The reaction C=C + H2O → C(OH)-CH of one molecule with one C=C bond in hydrogenated amorphous carbon (a-C:H) with 36% H (modelled as C96H54) (at one 1.34 Å bond picked as typical, with the attacked C bonded to 1 H and 2 C, and the double bond's other C to 1 H and 2 C at angles of 119° and 121° to the bond) was studied in r2SCAN+rVV10 (remark: this method missed its lab check on reaction energies; the glass is a bond-switching model), where its ΔG_rxn (25 °C, each gas at 1 bar) equals 0.99 eV, its ΔG_rxn (400 °C, each gas at 1 bar) equals 1.67 eV and its ΔG_rxn (900 °C, each gas at 1 bar) equals 2.56 eV.
The reaction Si-O + H2O → Si-OH + H-O of one molecule with one Si-O bond in Si₂N₂O glass (at a typical Si–O–Si linkage of 122°, breaking bond 1.61 Å, target Si bonded to 3 O and 1 N, leaving O to 2 Si) was studied in r2SCAN+rVV10 (remark: this method missed its lab check on reaction energies; a learned potential made the glass; other bonds change too; the attacked bond doesn't fully break), where its ΔG_rxn (25 °C, each gas at 1 bar) equals 2.02 eV, its ΔG_rxn (400 °C, each gas at 1 bar) equals 2.66 eV and its ΔG_rxn (900 °C, each gas at 1 bar) equals 3.45 eV.
Within r2SCAN+rVV10, the reaction P-O + NH3 → P-NH2 + H-O of one molecule with one P-O bond in borophosphosilicate glass with three B and two P to 14 Si (modelled as Si28B6P4O75) (at one 1.58 Å bond picked as typical, with the attacked P bonded to 4 O, and the leaving O to 1 B and 1 P at an angle of 140° to the bond) (remark: this method missed its lab check on reaction energies; the glass is a bond-switching model; other bonds change too) is found to have a ΔG_rxn (25 °C, each gas at 1 bar) of 0.37 eV, a ΔG_rxn (400 °C, each gas at 1 bar) of 0.97 eV and a ΔG_rxn (900 °C, each gas at 1 bar) of 1.71 eV.
Within r2SCAN+rVV10, the reaction Si-O + HCl → Si-Cl + H-O of one molecule with one Si-O bond in fluorinated silicate glass (SiOF) containing 7 at.% F (Si₃₆F₈O₆₈ cell) (at one 1.62 Å bond picked for a low product, with the attacked Si bonded to 1 F and 3 O, and the leaving O to 2 Si at an angle of 135° to the bond) (remark: this method missed its lab check on reaction energies; the glass is a bond-switching model) is found to have a ΔG_rxn (25 °C, each gas at 1 bar) of 0.32 eV, a ΔG_rxn (400 °C, each gas at 1 bar) of 0.86 eV and a ΔG_rxn (900 °C, each gas at 1 bar) of 1.56 eV.
Within r2SCAN+rVV10, the reaction Si-CH3 + H2O → Si-OH + CH4 of one molecule with one Si-CH3 bond in hydrogenated amorphous silicon carbonitride (SiCN:H) with 39% H (modelled as Si36N22C28H54) (at one 1.86 Å bond picked for a low transition state, with the attacked Si bonded to 3 N and 1 C, and the leaving C to 3 H and 1 Si at angles of 109°, 112° and 113° to the bond) (remark: this method missed its lab check on reaction energies; the glass is a bond-switching model) is found to have a Gibbs free energy of reaction at 25 °C with the byproduct released to the gas phase and each gas at 1 bar of -1.16 eV, a Gibbs free energy of reaction at 400 °C with the byproduct released to the gas phase and each gas at 1 bar of -1.11 eV and a Gibbs free energy of reaction at 900 °C with the byproduct released to the gas phase and each gas at 1 bar of -1.05 eV.
Within r2SCAN+rVV10, the reaction B-N + H2O → B-OH + H-N of one molecule with one B-N bond in amorphous SiBCN with 8 at.% H (Si₂₈B₂₄N₅₄C₈H₁₀ model) (for one 1.45 Å bond chosen for a low-energy transition state, attacked B bonded to 3 N, leaving N bonded to 1 H and 2 B at 104° and 118° to that bond) (remark: this method missed its lab check on reaction energies; the glass is a bond-switching model; this glass's gap and easiest reactions may be those of defects; the attacked bond doesn't fully break) is found to have a ΔG_rxn (25 °C, each gas at 1 bar) of -1.56 eV, a ΔG_rxn (400 °C, each gas at 1 bar) of -0.93 eV and a ΔG_rxn (900 °C, each gas at 1 bar) of -0.12 eV.
Within r2SCAN+rVV10, the reaction Si-H + NH3 → Si-NH2 + H2 of one molecule with one Si-H bond in amorphous silicon nitride with 20 at.% incorporated H (SiN:H, simulated as Si₄₄N₆₂H₂₆) (for one representative 1.48 Å bond, attacked Si with Si–H 1.48 Å and Si–N 1.73, 1.74 and 1.81 Å, leaving H bonded to 1 Si) (remark: this method missed its lab check on reaction energies; the glass is a bond-switching model; includes a lasting rearrangement of the glass) is found to have a Gibbs free energy of reaction at 25 °C with the byproduct released to the gas phase and each gas at 1 bar of -0.40 eV, a Gibbs free energy of reaction at 400 °C with the byproduct released to the gas phase and each gas at 1 bar of -0.27 eV and a Gibbs free energy of reaction at 900 °C with the byproduct released to the gas phase and each gas at 1 bar of -0.16 eV.
Within r2SCAN+rVV10, the reaction Si-O + H2 → Si-H + H-O of one molecule with one Si-O bond in porous organosilicate glass (SiCOH) with two methyl groups to three Si (modelled as Si27C18O45H54) (at one 1.64 Å bond picked for a low transition state and for a low product, with the attacked Si bonded to 3 O and 1 C, and the leaving O to 2 Si at an angle of 128° to the bond) (remark: this method missed its lab check on reaction energies; the glass is a bond-switching model) is found to have a ΔG_rxn (25 °C, each gas at 1 bar) of 1.47 eV, a ΔG_rxn (400 °C, each gas at 1 bar) of 1.92 eV and a ΔG_rxn (900 °C, each gas at 1 bar) of 2.52 eV.
Within r2SCAN+rVV10, the reaction Si-C + HF → Si-F + H-C of one molecule with one Si-C bond in hydrogenated amorphous silicon carbonitride (a-SiCN:H, 21 at.% H, Si₄₆N₃₂C₂₆H₂₈ cell) (scissile bond 2.03 Å, one site picked for a low-lying TS, Si reaction center bound to 2 N and 2 C, departing C bound to 4 Si at 112°, 121° and 131° from the scissile bond) (remark: this method missed its lab check on reaction energies; the glass is a bond-switching model; this glass's gap and easiest reactions may be those of defects) is found to have a ΔG_rxn (25 °C, each gas at 1 bar) of -1.13 eV, a ΔG_rxn (400 °C, each gas at 1 bar) of -0.51 eV and a ΔG_rxn (900 °C, each gas at 1 bar) of 0.29 eV.
Within r2SCAN+rVV10, the reaction Si-O + NH3 → Si-NH2 + H-O of one molecule with one Si-O bond in amorphous SiOₓ with x = 1.75 (modelled as Si40O70) (at one 1.63 Å bond picked as typical, with the attacked Si bonded to 3 O and 1 Si, and the leaving O to 2 Si at an angle of 147° to the bond) (remark: this method missed its lab check on reaction energies; the glass is a bond-switching model; other bonds change too; the attacked bond doesn't fully break) is found to have a ΔG_rxn (25 °C, each gas at 1 bar) of 1.66 eV, a ΔG_rxn (400 °C, each gas at 1 bar) of 2.31 eV and a ΔG_rxn (900 °C, each gas at 1 bar) of 3.13 eV.
The reaction Si-Si + NH3 → Si-NH2 + H-Si of one molecule with one Si-Si bond in hydrogenated amorphous silicon carbide (a-SiC:H, 42 at.% H, Si₄₀C₄₄H₆₀ cell) (at one 2.39 Å bond picked for a low transition state, with the attacked Si bonded to 2 C and 2 Si, and the leaving Si to 1 H, 2 C and 1 Si at angles of 98°, 116° and 116° to the bond) was studied in r2SCAN+rVV10 (remark: this method missed its lab check on reaction energies; the glass is a bond-switching model), where its ΔG_rxn (25 °C, each gas at 1 bar) equals 0.38 eV, its ΔG_rxn (400 °C, each gas at 1 bar) equals 0.97 eV and its ΔG_rxn (900 °C, each gas at 1 bar) equals 1.71 eV.
The reaction P-O + NH3 → P-NH2 + H-O of one molecule with one P-O bond in PSG with a 1:8 P:Si atomic ratio (modeled as Si₃₂P₄O₇₄) (one typical site, d(P–O) = 1.56 Å, ∠P–O–Si = 143°, attacked P coordination 4 O, leaving O coordination 1 P + 1 Si) was studied in r2SCAN+rVV10 (remark: this method missed its lab check on reaction energies; the glass is a bond-switching model), where its ΔG_rxn (25 °C, each gas at 1 bar) equals 0.49 eV, its ΔG_rxn (400 °C, each gas at 1 bar) equals 1.09 eV and its ΔG_rxn (900 °C, each gas at 1 bar) equals 1.84 eV.